At the harmonic transition-state theory on RPBE//rev-vdW-DF2 level, the reaction CHC* → CH* + C* on Cu(111) (remark: the saddle has no imaginary mode on a rigid slab) shows a 200 °C forward rate constant, log10(k/s⁻¹) of -17.2, a 300 °C forward rate constant, log10(k/s⁻¹) of -12.0, a 400 °C forward rate constant, log10(k/s⁻¹) of -8.4 and a log10(k_rev/s⁻¹) at 300 °C, per site at unit coverages of 9.8.

According to PBEsol, wurtzite Zn0.67Mg0.33O with 8.33% Li on the cation sublattice compensated by V_O on 4.17% of O sites (stress-free, one quasi-random Zn28Mg16Li4O46 cell, single domain) (remark: not checked against measurements) has a second-order elastic constant C11 of 168 GPa, a second-order elastic constant C12 of 97 GPa, a second-order elastic constant C13 of 86 GPa, a second-order elastic constant C33 of 158 GPa and a second-order elastic constant C44 of 36 GPa.

At the rev-vdW-DF2 level, the CH3I* → CH3* + I* step on the Si-terminated PtSi(011) slab (axes b < a < c) shows a length of the breaking C-I bond in the transition state of 2.58 Å, a magnitude of the imaginary vibrational wavenumber at the saddle point, slab kept rigid of 312 1/cm, a net QTAIM charge on the adsorbate in the transition state of -0.06 e and an E_ZPE(TS) − E_ZPE(IS) of -0.05 eV.

At the HSE06 level, a single F-for-O substitution in an amorphous oxide with cation composition In:Ga:Zn = 3:2:1 (mean over 3 sites with 2 In + 1 Ga + 1 Zn around the replaced O) (remark: a learned potential made the glass; not checked against measurements; some of its traps are shallow in r2SCAN, and may ionise in a larger cell) shows a trap depth E_c − E_t (+/−) of -0.98 eV.

At the r2SCAN+rVV10 level, one Ar atom in organosilicate glass (SiCOH) with two methyl groups to three Si (modelled as Si27C18O45H54) (at one cell's lowest site, centred 3.14 Å from the nearest atom of the undisturbed glass, closest contact Ar to H 3.19 Å, at rest) (remark: the glass is a bond-switching model) shows a Bader atomic charge Q(Ar) of 0.00 e, a maximum displacement magnitude among the glass matrix atoms of 0.08 Å and a ΔE_strain of the amorphous host of 0.00 eV.

According to PBE0-D3(BJ), gaseous TeMeEt has a smallest Te-C interatomic distance, central atom to ligand of 2.137 Å, a longest center-to-ligand Te-C distance of 2.149 Å, an IAO atomic charge at the Te center of 0.27 e and a Bader partial charge on the Te centre of 0.41 e.

At the rev-vdW-DF2 level, the reaction iPr-amd* → CH3CH(CH2)NC(CH3)NCH(CH3)CH3* + H* on Co(0001) (iPr-amd: N,N'-diisopropylacetamidinate) shows a length of the breaking C-H bond in the transition state of 1.58 Å, a magnitude of the imaginary vibrational wavenumber at the saddle point, slab kept rigid of 866 1/cm, a net QTAIM charge on the adsorbate in the transition state of -0.89 e and an E_ZPE(TS) − E_ZPE(IS) of -0.19 eV.

According to HSE06, N_O point defect close to the interface of amorphous HfO2 on amorphous InGaZn4O7 (6.7 Å into the amorphous InGaZn4O7 from interface 1) (remark: one site in one model; a metastable level; the glass itself may hold the carrier; includes a wider rearrangement of the stack; this method missed its lab check) has a Fermi level above the amorphous InGaZn4O7 VBM at which charge states +1 and 0 have equal formation energy of 1.84 eV.

At the HSE06 (partly with r2SCAN force constants) + T-matrix and Boltzmann transport level, interstitial Si in zinc-blende AlP (F-43m) (charge +2, no free-carrier scattering, 1e20 defects/cm³) (remark: the same calculation in r2SCAN missed its lab check on dopants that give free carriers; the defect's scattering is probably a little low; rough, as an atom is too loosely held to be harmonic) shows a ⟨τ_ph-def⁻¹⟩ at 1 THz of 7.1 ns⁻¹, a ⟨τ_ph-def⁻¹⟩ at 1.5 THz of 300 ns⁻¹, a ⟨τ_ph-def⁻¹⟩ at 2 THz of 28 ns⁻¹, a ⟨τ_ph-def⁻¹⟩ at 3 THz of 41 ns⁻¹, a ⟨τ_ph-def⁻¹⟩ at 4 THz of 100 ns⁻¹ and a ⟨τ_ph-def⁻¹⟩ at 6 THz of 140 ns⁻¹.

At the CCSD(T)//ωB97X-D3(BJ) level, the gas-phase DEA channel HOCO + e⁻ → CO + OH⁻ (parent molecule: hydroxyformyl radical) (remark: not checked against measurements) shows a thermochemical threshold E_th(0 K) of -0.83 eV.

According to r2SCAN, fcc Al(111) surface with one H adatom per surface cell (111 Å² surface cell) (remark: not checked against measurements) has a k∥-conserving fraction of electron reflection of 0.91 and a fraction of electrons undergoing interband reflection of 0.04.

At the DD-r2SCAN level, Ti_La in hexagonal lanthanum(III) oxide (in its lowest form at each charge) (remark: the supercell may bias an open shell's anisotropy; not checked against measurements) shows a lowest principal value of the force dipole tensor at defect charge q = +2, Fermi level at the top of the valence band (positive when it dilates the crystal) of -6.3 eV, an intermediate principal double-force moment of the defect (elastic dipole, positive = expansive), charge +2, Fermi level at the top of the valence band of -4.6 eV and a highest elastic dipole principal value for the defect with charge +2, Fermi level at the top of the valence band (expansion positive) of 4.9 eV.

At the r2SCAN+rVV10//rev-vdW-DF2 level, *CCH2CH2CH(O)CHC + *O → *CCH2CHCH(O)CHC + *OH on Ru(0001) (remark: not checked against measurements) shows an energy change of the surface reaction, each species adsorbed on its own of 1.25 eV.

At the r2SCAN ΔSCF on HSE06 geometries level, an O atom (bonded to 1 H at 0.98 Å and 3 In at 2.11 to 2.34 Å; bonded to the added H; 2.3 Å into the amorphous In2O3 from the interface) at an O vacancy with added NH (charge +4; 1.3 Å into the amorphous In2O3 from the interface) in a stack of a-HfO2/a-In2O3 stack (remark: atoms' shifts narrowly missed their lab check; one small model of the interface; includes a wider rearrangement of the stack; atoms move off their sites; the passivant doesn't stay bonded at the defect) shows a change in the same atom's O 1s binding energy on introducing the defect of 2.19 eV.

According to B2GP-PLYP-D3(BJ)//ωB97X-D3(BJ), gaseous NiOBr (name: bromooxonickel) (remark: not checked against measurements) has a VIE of 10.58 eV, an adiabatic ionization potential with rearrangement of the cation of 9.34 eV, a vertical electron affinity (VEA) of 3.72 eV, an EA_adiab of 3.70 eV and a vertical electron detachment energy of the anion of 3.76 eV.

At the HSE06 level, oxygen vacancy (V_O) close to the interface between amorphous ZrO2 and amorphous SiO2 (2.0 Å into the amorphous ZrO2 from interface 1, total charge +1, reaction: H in the O vacancy → the vacancy + H on a nearby anion) (remark: one path at one site in one model; not checked against measurements) shows a forward activation energy of 2.77 eV.

According to r2SCAN, Bi on In's site in bixbyite In2O3 (Ia-3) (on the In site with 6 O neighbours at a mean 2.19 Å, net spin 0 μB at charge +2 and 1 μB at charge +1, in a metastable form at charge +2) (remark: the host also self-traps holes; such barriers missed their lab check, and real ones can be far lower) has a classical barrier for hole capture at charge state +1 (configuration-coordinate diagram) of 0.01 eV.

According to ωB97M-V/SMD//B3LYP-D4, Ge-Cl cleavage by HF(aq) in Ge(OH)3-Cl (3 further explicit waters, etchant at 1 mol/L, associative path) (remark: this method missed its lab check) has a gas-phase electronic contribution to ΔG‡ at 25 °C of -7.1 kJ/mol, a solvation contribution to the Gibbs free energy of activation (implicit solvent, 25 °C) of -20.6 kJ/mol, a ΔZPE‡ at 25 °C of 6.6 kJ/mol, a thermal enthalpy part of the Gibbs energy barrier at 25 °C of -2.8 kJ/mol and an entropic component of the activation free energy (−TΔS, 25 °C) of 56.7 kJ/mol.

At the PBEsol level, intergranular diffusion of H along the Σ5 (210)[001] symmetrical tilt boundary in fcc Rh (remark: the same calculation in r2SCAN missed its lab check) shows a substitutional hydrogen energy relative to the most stable hydrogen state there of 1.14 eV and an energy of the H interstitial relative to the lowest-energy H configuration there of 0.00 eV.

At the detailed balance with unit sticking on RPBE//rev-vdW-DF2 level, AlH2I(ads) on Al-terminated CuAl2(001), θ phase (remark: the same calculation in rev-vdW-DF2 missed its lab check on binding energies) shows a log10 of the desorption rate constant in s⁻¹ at 200 °C of 4.0, a log10 of the desorption rate constant in s⁻¹ at 300 °C of 6.3 and a log10 of the desorption rate constant in s⁻¹ at 400 °C of 7.9.

According to r2SCAN-D4/SMD//B3LYP-D4 with no outer waters and a literature proton hydration energy, the acid dissociation equilibrium C7H6O2 ⇌ H⁺ + C7H5O2⁻ in aqueous solution (ligand, in any protonation state: benzoate) (remark: the same calculation in ωB97M-V/SMD missed its lab check; the method's mean absolute error on like measurements is 3.4 log units) has a pKa value at 25 °C of 7.1.

According to optB88-vdW//rev-vdW-DF2, the reaction Si(CH3)3(N(C(CH3)(NCH3))(CH3))* → Me-amd* + Si(CH3)3* on Ir(111) (Me-amd: N,N'-dimethylacetamidinate) (remark: not checked against measurements) has an energy change of the surface reaction, each species adsorbed on its own of -1.07 eV.

At the r2SCAN+rVV10 level, P21/c HfO2 co-doped with 12.5% La and 6.25% Ce on the cation sublattice, charge-compensated by vacancies on 3.12% of O sites (stress-free, one quasi-random Hf26La4Ce2O62 cell) (remark: not checked against measurements) shows a smallest pseudocubic lattice constant of 5.172 Å, an intermediate pseudocubic lattice parameter of 5.259 Å and a longest cell edge in the pseudocubic setting of 5.347 Å.

At the r2SCAN+rVV10 level, the reaction Si-H* + MoOCl4 → Si-Cl* + MoHOCl3 on Si(100)-(2×1):H with one H per dimer atom (1.18 nm² cell) (remark: not checked against measurements) shows an adsorbed-product state energy with respect to the isolated reactants of -0.51 eV, a net reaction energy with reactants and products at infinite separation of -0.21 eV and an energy required to desorb the gaseous product of 0.31 eV.

According to r2SCAN, the 7 In atoms in a-InGaZnO (In:Ga:Zn = 1:3:6) (defect-free, quenched sample 1) (remark: not checked against measurements; a learned potential made the glass) has an initial-state In 1s core-level shift (CLS) from the mean binding energy of all In sites, averaged over the 3 with 5 O nearest neighbours of -0.08 eV and an initial-state In 1s core-level shift (CLS) from the mean binding energy of all In sites, averaged over the 3 with 6 O nearest neighbours of -0.07 eV.

According to r2SCAN-D4//ωB97X-D3(BJ), gaseous CoHCl2 (name: dichlorohydridocobalt) (remark: not checked against measurements; not a one-electron transition, so may not be a spectrum's first strong band) has a vertical electron detachment energy of the anion of 3.83 eV.

At the HSE06 on r2SCAN+rVV10 geometries level, a free-standing (-101) film of 8 cation layers cut from monoclinic (P21/c) HfO2 (at -3% biaxial strain, bare) (remark: this method missed its lab check; the k-mesh can miss a band edge) shows an IP (bulk VBM, average of both sides) of 7.61 eV.

According to transition-state theory on r2SCAN+rVV10, RuO4 adsorbed on a full inhibitor layer of benzotriazole (bound by benzotriazole + NH2* → C6H4N3* + NH3; 3.4 per nm²), less one molecule per cell, on amorphous Si3N4 with 4.3 NH2 and 4.3 NH per nm² (1.16 nm² cell) (remark: not checked against measurements; one patch of a glass that a learned potential made; the slab has a lower form; with estimated vibrations) has an Arrhenius E_des for intact molecular desorption at 250 °C of 0.58 eV, a log10(ν_des / s⁻¹) for desorption of the intact molecule at 250 °C of 15.4, a log10 of the rate coefficient for molecular desorption in s⁻¹ at 150 °C of 8.4, a log10 of the rate coefficient for molecular desorption in s⁻¹ at 250 °C of 9.8 and a log10 of the rate coefficient for molecular desorption in s⁻¹ at 350 °C of 10.7.

At the LAK level, Be2CaGe2 (P4/nmm) (r2SCAN structure) shows a ballistic-limit conductance per cross-sectional area, current crossing the (001) plane of 0.118 ×10¹⁵ S/m², a ballistic-limit conductance per cross-sectional area, current crossing the (100) plane of 0.456 ×10¹⁵ S/m², a ballistic-limit conductance per cross-sectional area, current crossing the (110) plane of 0.407 ×10¹⁵ S/m², a ballistic-limit conductance per cross-sectional area, current crossing the (101) plane of 0.423 ×10¹⁵ S/m² and a ballistic-limit conductance per cross-sectional area, current crossing the (111) plane of 0.393 ×10¹⁵ S/m².

According to r2SCAN, wz-AlN ((0001) film at +2% biaxial strain, lowest unconstrained path found for polarization reversal in 48 formula units) (remark: not checked against measurements) has a ferroelectric switching barrier of 83.9 meV per formula unit.

According to RPBE, the Ru adatom on Al-terminated Os2Al3-type Ru2Al3(101) (ideal cut, lowest-energy termination) (remark: not checked against measurements; its lowest form is Ru on Al's site plus Al adatom; may include the magnetism of the slab's underside; uses lower magnetic states in which it wasn't relaxed; this ideal face wouldn't be stable in equilibrium) has an effective formation energy (stoichiometric bulk reference, 300 °C) of 1.21 eV.

At the PBEsol on HSE06 geometries level, Cu_Hf in HZO (HfZrO4) (Pc) (polar orthorhombic phase, Hf and Zr in alternate (001) planes, charge +2, spin 3/2, about C1 symmetry) (remark: a lower, rearranged state exists) shows a net spin magnetization summed over all Cu sites of 0.02 electrons, a net spin magnetization summed over all Hf sites of -0.03 electrons, a net spin magnetization summed over all O sites of 3.05 electrons and a net spin magnetization summed over all Zr sites of -0.04 electrons.